We ran r2SCAN+rVV10 on SnSe in R-3m and found that its second-order elastic constant C33 is 23.62 GPa, its second-order elastic constant C44 is 13.01 GPa and its VRH Poisson's ratio is 0.245. In the lab, SnSe (α, Pnma) shows a Poisson's ratio of 0.22. When HgCu5 in P-62m is calculated with BLYP, the second-order elastic constant C33 is 211.6 GPa, the second-order elastic constant C44 is 31.15 GPa, the VRH Poisson's ratio is 0.385, the longitudinal sound velocity vl (polycrystalline) is 4.090 km/s, the transverse elastic wave velocity in the polycrystal is 1.770 km/s and the θD from the mean sound velocity is 247.8 K. When CoPtNi2Al4 in I4mm, #107 is calculated with GGA-PBEsol, the second-order elastic constant C33 is 198.0 GPa, the second-order elastic constant C44 is 119.2 GPa, the VRH Poisson's ratio is 0.357, the longitudinal sound velocity vl (polycrystalline) is 5.680 km/s, the transverse elastic wave velocity in the polycrystal is 2.678 km/s and the θD from the mean sound velocity is 388.6 K. When SrMnTeO6 in P312, #149 is calculated with r²SCAN, the second-order elastic constant C33 is 126.1 GPa, the second-order elastic constant C44 is 44.91 GPa, the largest on-site spin moment is 2.636 μB, the VRH Poisson's ratio is 0.290, the longitudinal sound velocity vl (polycrystalline) is 6.011 km/s and the transverse elastic wave velocity in the polycrystal is 3.269 km/s. When BaAlTe2F in P4/mmm, #123 (same cell size and shape as BaScTe2F) is calculated with r²SCAN, the second-order elastic constant C33 is 58.94 GPa, the second-order elastic constant C44 is 28.70 GPa, the VRH Poisson's ratio is 0.207, the longitudinal sound velocity vl (polycrystalline) is 3.664 km/s, the transverse elastic wave velocity in the polycrystal is 2.228 km/s and the θD from the mean sound velocity is 239.9 K. When SiSn in P6_3mc, #186 is calculated with HSE, the second-order elastic constant C33 is 143.5 GPa, the second-order elastic constant C44 is 37.06 GPa, the VRH Poisson's ratio is 0.225, the HV (empirical estimate) is 6.646 GPa, the longitudinal sound velocity vl (polycrystalline) is 5.244 km/s and the transverse elastic wave velocity in the polycrystal is 3.123 km/s. We ran GGA-PBEsol on Ca4PdS6 in R-3c and found that its second-order elastic constant C33 is 90.73 GPa, its second-order elastic constant C44 is 18.76 GPa, its VRH Poisson's ratio is 0.303, its longitudinal sound velocity vl (polycrystalline) is 4.896 km/s, its transverse elastic wave velocity in the polycrystal is 2.605 km/s and its θD from the mean sound velocity is 315.2 K. When KIrTe2 in P-3m1, #164 is calculated with HSE, the second-order elastic constant C33 is 62.89 GPa, the second-order elastic constant C44 is 23.18 GPa, the VRH Poisson's ratio is 0.252, the longitudinal sound velocity vl (polycrystalline) is 3.563 km/s, the transverse elastic wave velocity in the polycrystal is 2.050 km/s and the θD from the mean sound velocity is 223.0 K. We ran GGA-PBEsol on TaCo3Al2 in P4/mmm and found that its second-order elastic constant C33 is 337.4 GPa, its second-order elastic constant C44 is 135.5 GPa, its VRH Poisson's ratio is 0.272, its longitudinal sound velocity vl (polycrystalline) is 6.191 km/s, its transverse elastic wave velocity in the polycrystal is 3.467 km/s and its θD from the mean sound velocity is 501.2 K. When TaAg8 in I4/mmm, #139 is calculated with GGA-PBEsol, the second-order elastic constant C33 is 150.7 GPa, the second-order elastic constant C44 is 69.31 GPa, the VRH Poisson's ratio is 0.383, the longitudinal sound velocity vl (polycrystalline) is 3.889 km/s, the transverse elastic wave velocity in the polycrystal is 1.692 km/s and the θD from the mean sound velocity is 222.3 K. We ran GGA-PBEsol on Ti4InSnC2 in P-6m2, #187 and found that its second-order elastic constant C33 is 271.0 GPa, its second-order elastic constant C44 is 100.7 GPa, its VRH Poisson's ratio is 0.207, its longitudinal sound velocity vl (polycrystalline) is 6.664 km/s, its transverse elastic wave velocity in the polycrystal is 4.052 km/s and its θD from the mean sound velocity is 545.2 K. We ran r²SCAN on Mg3Ga2O6 in R3m, #160 and found that its second-order elastic constant C33 is 261.6 GPa, its second-order elastic constant C44 is 55.24 GPa, its VRH Poisson's ratio is 0.353, its longitudinal sound velocity vl (polycrystalline) is 7.376 km/s, its transverse elastic wave velocity in the polycrystal is 3.517 km/s and its θD from the mean sound velocity is 528.9 K. We ran GGA-PBEsol on Cs2PdTeO6 in P-3m1, #164 and found that its second-order elastic constant C33 is 232.1 GPa, its second-order elastic constant C44 is 2.78 GPa and its VRH Poisson's ratio is 0.329. We ran GGA-PBEsol on Ru2RhNiAl4 in P4mm and found that its second-order elastic constant C33 is 348.3 GPa, its second-order elastic constant C44 is 119.0 GPa, its VRH Poisson's ratio is 0.270, its longitudinal sound velocity vl (polycrystalline) is 6.783 km/s, its transverse elastic wave velocity in the polycrystal is 3.810 km/s and its θD from the mean sound velocity is 539.0 K. When SrMgAuSi2 in I-4m2, #119 is calculated with GGA-PBEsol, the second-order elastic constant C33 is 153.3 GPa, the second-order elastic constant C44 is 60.96 GPa, the VRH Poisson's ratio is 0.224, the longitudinal sound velocity vl (polycrystalline) is 4.891 km/s, the transverse elastic wave velocity in the polycrystal is 2.917 km/s and the θD from the mean sound velocity is 353.6 K. When alpha-yttrium fluorosulfide is calculated with r²SCAN, the second-order elastic constant C33 is 176.7 GPa, the second-order elastic constant C44 is 59.43 GPa, the VRH Poisson's ratio is 0.273, the longitudinal sound velocity vl (polycrystalline) is 6.394 km/s, the transverse elastic wave velocity in the polycrystal is 3.574 km/s and the θD from the mean sound velocity is 467.9 K. When MgSc2GeO6 in R3 (on the lattice of MgSc2HfO6) is calculated with GGA-PBEsol, the second-order elastic constant C33 is 190.5 GPa, the second-order elastic constant C44 is 63.07 GPa, the VRH Poisson's ratio is 0.247, the longitudinal sound velocity vl (polycrystalline) is 7.159 km/s, the transverse elastic wave velocity in the polycrystal is 4.149 km/s and the θD from the mean sound velocity is 608.0 K. We ran r²SCAN on SrMgGa4 in P-6m2, #187 and found that its second-order elastic constant C33 is 58.62 GPa, its second-order elastic constant C44 is 29.88 GPa, its VRH Poisson's ratio is 0.265, its longitudinal sound velocity vl (polycrystalline) is 4.183 km/s, its transverse elastic wave velocity in the polycrystal is 2.365 km/s and its θD from the mean sound velocity is 283.1 K. When KAuSe2 in P4/mbm, #127 is calculated with GGA-PBEsol, the second-order elastic constant C33 is 93.42 GPa, the second-order elastic constant C44 is 8.03 GPa, the VRH Poisson's ratio is 0.293, the longitudinal sound velocity vl (polycrystalline) is 2.537 km/s, the transverse elastic wave velocity in the polycrystal is 1.374 km/s and the θD from the mean sound velocity is 151.9 K. We ran r²SCAN on Al5P4As in R-3m and found that its second-order elastic constant C33 is 178.2 GPa, its second-order elastic constant C44 is 63.46 GPa, its VRH Poisson's ratio is 0.255, its longitudinal sound velocity vl (polycrystalline) is 7.449 km/s, its transverse elastic wave velocity in the polycrystal is 4.273 km/s and its θD from the mean sound velocity is 555.1 K. When Ti2WGe2 in P4/mbm, #127 is calculated with GGA-PBEsol, the second-order elastic constant C33 is 239.4 GPa, the second-order elastic constant C44 is 123.1 GPa, the VRH Poisson's ratio is 0.273, the longitudinal sound velocity vl (polycrystalline) is 5.755 km/s, the transverse elastic wave velocity in the polycrystal is 3.214 km/s and the θD from the mean sound velocity is 430.2 K. We ran GGA-PBEsol on HfAgGe2 in P4/nmm and found that its second-order elastic constant C33 is 173.9 GPa, its second-order elastic constant C44 is 70.97 GPa, its VRH Poisson's ratio is 0.276, its longitudinal sound velocity vl (polycrystalline) is 4.530 km/s, its transverse elastic wave velocity in the polycrystal is 2.521 km/s and its θD from the mean sound velocity is 323.2 K. When Cd2SSe in P3m1, #156 is calculated with r²SCAN, the second-order elastic constant C33 is 88.08 GPa, the second-order elastic constant C44 is 13.30 GPa, the VRH Poisson's ratio is 0.372, the longitudinal sound velocity vl (polycrystalline) is 3.870 km/s, the transverse elastic wave velocity in the polycrystal is 1.746 km/s and the θD from the mean sound velocity is 195.0 K. We ran r2SCAN+D3(BJ) on C4Cl3CoO4Ge in R3, #146 and found that its second-order elastic constant C33 is 23.47 GPa, its second-order elastic constant C44 is 4.72 GPa and its VRH Poisson's ratio is 0.309. We ran GGA-PBEsol on Ba5As2OSe in P4/mmm, #123 and found that its second-order elastic constant C33 is 77.28 GPa, its second-order elastic constant C44 is 18.17 GPa, its VRH Poisson's ratio is 0.264, its longitudinal sound velocity vl (polycrystalline) is 3.701 km/s, its transverse elastic wave velocity in the polycrystal is 2.096 km/s and its θD from the mean sound velocity is 215.5 K. We ran r²SCAN on MgLa4Ag2Zn in R-3m, #166 and found that its second-order elastic constant C33 is 78.32 GPa, its second-order elastic constant C44 is 10.85 GPa, its VRH Poisson's ratio is 0.378, its longitudinal sound velocity vl (polycrystalline) is 3.166 km/s, its transverse elastic wave velocity in the polycrystal is 1.404 km/s and its θD from the mean sound velocity is 154.7 K. We ran r²SCAN on MgSnF6 in P312 and found that its second-order elastic constant C33 is 122.8 GPa, its second-order elastic constant C44 is 56.22 GPa, its VRH Poisson's ratio is 0.228, its longitudinal sound velocity vl (polycrystalline) is 4.947 km/s, its transverse elastic wave velocity in the polycrystal is 2.938 km/s and its θD from the mean sound velocity is 418.8 K. When Ta3MoW2C3 in P3m1, #156 is calculated with GGA-PBEsol, the second-order elastic constant C33 is 535.2 GPa, the second-order elastic constant C44 is 155.0 GPa, the VRH Poisson's ratio is 0.266, the longitudinal sound velocity vl (polycrystalline) is 5.868 km/s, the transverse elastic wave velocity in the polycrystal is 3.311 km/s and the θD from the mean sound velocity is 467.3 K. When Ni5GaAs in P4/mmm, #123 is calculated with GGA-PBEsol, the second-order elastic constant C33 is 272.6 GPa, the second-order elastic constant C44 is 112.5 GPa, the VRH Poisson's ratio is 0.309, the longitudinal sound velocity vl (polycrystalline) is 5.921 km/s, the transverse elastic wave velocity in the polycrystal is 3.114 km/s and the θD from the mean sound velocity is 455.5 K. When SrTe3 in P-42_1m, #113 is calculated with HSE, the second-order elastic constant C33 is 59.62 GPa, the second-order elastic constant C44 is 16.57 GPa, the VRH Poisson's ratio is 0.246, the longitudinal sound velocity vl (polycrystalline) is 3.048 km/s, the transverse elastic wave velocity in the polycrystal is 1.769 km/s and the θD from the mean sound velocity is 181.9 K. When lithium orthoniobate in I4/mmm, #139 is calculated with GGA-PBEsol, the second-order elastic constant C33 is 115.8 GPa, the second-order elastic constant C44 is 99.28 GPa, the VRH Poisson's ratio is 0.167, the longitudinal sound velocity vl (polycrystalline) is 7.719 km/s, the transverse elastic wave velocity in the polycrystal is 4.881 km/s and the θD from the mean sound velocity is 772.9 K. When Rh4NiSi2 in R-3m, #166 is calculated with GGA-PBEsol, the second-order elastic constant C33 is 371.2 GPa, the second-order elastic constant C44 is 101.6 GPa, the VRH Poisson's ratio is 0.326, the longitudinal sound velocity vl (polycrystalline) is 6.198 km/s, the transverse elastic wave velocity in the polycrystal is 3.148 km/s and the θD from the mean sound velocity is 445.4 K.